First-principles data

crystal; space group; case; functional; average surface energy [J/m²]; tensile surface stress averaged over both faces and all in-plane directions [N/m]
MgCdTe2; Pm; (001) surface, ending in half a plane of Cd over 2 Te; r2SCAN+rVV10; 0.53; 0.4